CuMoTiZr (space group F$\bar{4}$3m) by HISS -> calculated band gap 0.00 eV
SnP (space group R3m) by r2SCAN meta-GGA -> calculated band gap 0.00 eV
Zn$_3$BeTe$_4$ (space group P$\bar{4}$3m), -1.5% biaxial strain in the (001) plane by HSE06 hybrid DFT -> calculated band gap 2.69 eV
Zr$_2$PtS$_3$Se$_3$ (space group P3m1) by HSEsol -> calculated band gap 0.81 eV